Simulation summary

Formula	Space group	Case	Theory	Result
monoclinic Hg₂Sn₄S₃Te₃	Pm	-	r²SCAN	average volume per atom 30 Å³/atom
tetragonal Ni₁₂Zr	I4/mmm	neutral missing Ni atom (12-fold site), 26-atom supercell	r2SCAN+rVV10	D(E) averaged from about 0.4 eV below to about 0.4 eV above EF 1.185 states/eV per atom; DOS spin polarization near EF -63.33 %; total spin moment ms of the cell 11.94 μB; largest local magnetic moment (spin contribution) 0.677 μB